Simulation summary

| Compound | Symmetry | Case | Theory | Remark | Result |
|---|---|---|---|---|---|
| monoclinic lanthanum diarsenide (LaAs$_{2}$) | #14 | - | r²SCAN+rVV10 | - | phonon cutoff frequency 238 cm⁻¹; highest zone-center longitudinal optical phonon frequency 233 cm⁻¹; average phonon frequency 138 cm⁻¹; θ$_{D}$ (from mean phonon frequency) 264 K; largest frequency gap in the phonon band structure 27 cm⁻¹; zero-point energy 25.6 meV atom⁻¹ |
| Cu2ZnHfS4 | I-42m | - | DFT-r2SCAN | signs depend on the cell's orientation | NLO coefficient d14 21.3 pm/V |
| orthorhombic tellurium(VI) oxide (TeO$_{3}$) | #52 | evaluated at temperature T = 300 K | DFT-r2SCAN | - | phonon thermal conductivity in the a direction inside one 100 nm grain 11 W m⁻¹ K⁻¹; κ$_{L}$ along b in a single 100 nm grain 9.4 W m⁻¹ K⁻¹; κ$_{L}$ along c in a single 100 nm grain 8.9 W m⁻¹ K⁻¹ |
| rhombohedral Nb$_{2}$Ru$_{3}$Si$_{2}$ | #160 | p-type conduction | r²SCAN + spin-orbit coupling | The undoped crystal's own electrons and holes change the coefficient by 10 μV/K or more up to 10¹⁸ per cm³ at 300 K, up to 10²⁰ at 600 K and up to 10²⁰ at 900 K, and the second set's often at heavier doping and lower temperature too. Those values, of which some even have their sign reversed, hang on the gap, and on giving electrons and holes the same relaxation time. HSE06 gives these bands a gap of 0.65 eV | thermopower at 300 K for a doping level of 1e+18 cm⁻³ 328 μV/K; thermopower at 300 K for a doping level of 1e+19 cm⁻³ 326 μV/K; thermopower at 300 K for a doping level of 1e+20 cm⁻³ 162 μV/K; thermopower at 300 K for a doping level of 1e+21 cm⁻³ 92 μV/K |
| LuScO3 | P63cm | - | DFT-r2SCAN | - | single-axis rms displacement u$_{rms}$ (Lu, 298 K) 0.064 Å; single-axis rms displacement u$_{rms}$ (Sc, 298 K) 0.062 Å; single-axis rms displacement u$_{rms}$ (O, 298 K) 0.074 Å |
| orthorhombic AgInO$_{4}$Pd | #74 | - | DFT-r2SCAN | - | average on-site force constant of Ag 68 N/m; average on-site force constant of Pd 543 N/m; average on-site force constant of In 252 N/m; average on-site force constant of O 196 N/m |
| YAlO3 | Pnma | - | DFT-r2SCAN | - | highest infrared-active longitudinal optical mode frequency 762 cm⁻¹ |
| orthorhombic ordered Sr$_{0.5}$Ca$_{0.5}$CO$_{3}$ | #26 | p-type conduction | HSE06 + spin-orbit coupling | - | thermopower at 300 K for a doping level of 1e+18 cm⁻³ 736 μV/K; thermopower at 300 K for a doping level of 1e+19 cm⁻³ 538 μV/K; thermopower at 300 K for a doping level of 1e+20 cm⁻³ 340 μV/K; thermopower at 300 K for a doping level of 1e+21 cm⁻³ 150 μV/K |